Q: What does rev-vdW-DF2 give for MoF6 adsorbed on the Mo(321) surface precovered with 10.8 × 10^14 NH/cm² (surface cell area 1.11 nm²)?
A: The minimum adsorbate–surface F–Mo distance is 2.26 Å and the max. Mo-F bond length (adsorbate) is 2.03 Å.